## Nb₄V₂Si₅ in Ibam, (110) slab, top layer Si, then Si and Si
r²SCAN results
surface energy γ: 2.03 J/m²

## MgGeN₂ in I4̄2d, Ge_N defect, atomic chemical potentials pinned by the products of host decomposition
r²SCAN with HSE06 band edges results
E_form (EF at midgap): 4.79 eV

## ordered SbTe₀.₅Se₂.₅ in Cmcm, (100) slab, top layer Sb₂TeSe₅, then Sb₂TeSe₅
r²SCAN+rVV10 results
direction-averaged surface stress (tensile positive): -0.5 N/m

## clinopyroxene ZnSiO3 in C2/c, (100) surface, ending in half a plane of Zn over 2 O, from the bulk band edges
r²SCAN results
E_vac − E_CBM: 2.30 eV